Ba2 Bi5 In1 (space group I4mm) by HSE03+SOC -> density of states within about 0.2 eV of the Fermi energy 0.595 states/eV per atom
Bi4 P3 Se1 (space group Pm) by HSE06 (remark: doubtful: it relaxed to a cell whose proportions differ from the given one's by over 8%) -> density of states within about 0.2 eV of the Fermi energy 0.290 states/eV per atom
Ca1 Cl6 Cs1 Sb1 (space group P312), -0.5% (0001) biaxial strain by r2SCAN -> median optical transition energy E_med 7.927 eV, strain energy per atom 0.160 meV per atom, half-trace of the in-plane stress tensor (compression negative) -0.124 GPa
SrCrO2 (space group P4/mmm), +2% biaxial strain in the (100) plane by SevenNet-l3i5 (machine-learned potential) -> strain energy per atom 6.788 meV per atom, half-trace of the in-plane stress tensor (compression negative) 3.708 GPa
C6H8Cl2N2Ni (space group P2/c), at 1.5 GPa by MS0 -> calculated minimum vertical band gap 1.426 eV
Ni3 Ti5 (space group Im-3m) by vdW-DF -> density of states within about 0.2 eV of the Fermi energy 1.647 states/eV per atom
ilmenite CdSnO3 (space group R-3), +1.2% uniaxial strain along [1-100] by r2SCAN+D3(BJ)-ATM -> strain energy per atom 1.034 meV per atom, σ (uniaxial, tension positive) 2.137 GPa
Mg4 Pb1 S3 Se2 (space group Imm2) by PBEsol -> formation energy -1.10 eV/atom
Br7 K3 Si1 (space group P4/mbm) by LDA (remark: doubtful) -> harmonic average of the effective mass of holes over crystal directions 1.157 m_0
C₁₈H₁₂N₄ (space group P-1), at a pressure of 1.5 GPa by rVV10 (remark: doubtful) -> harmonic average of the effective mass of holes over crystal directions 0.569 m_0
Co2 Nb1 (space group P6₃/mmc), -3% (10-10) biaxial strain by HSE06 -> net spin moment 1.52 Bohr magnetons per atom
Br1 Cs1 I1 (space group C2/m), C2/m-ordered, unlike-pair fraction 100% by LDA (remark: doubtful: it includes the strain energy of another functional's geometry) -> formation energy -1.50 eV/atom
VSn2 (space group Fddd) by MACE-MPA-0 (machine-learned potential) -> formation energy -0.06 eV/atom
Co1 Pt1 Ti1 Zn1 (space group I-4m2) by HSEsol -> density of states within about 0.4 eV of the Fermi energy 0.265 states/eV per atom, largest on-site spin moment 1.769 μ_B
Cr6NiPt (space group Pm-3) by HSE06 -> density of states within about 0.2 eV of the Fermi energy 0.745 states/eV per atom
Ag1 Cr1 Li1 O4 (space group I-4) by r2SCAN -> electron band mass 1.86 m_0